DFT results

PET-OMat-S+D3(BJ) (machine-learned potential) gives cesium rubidium potassium chloride (CsRbK₂Cl₄) (P2/m) (remark: without LO-TO splitting) a maximum zone-center phonon frequency (no LO-TO splitting) of 153 cm-1.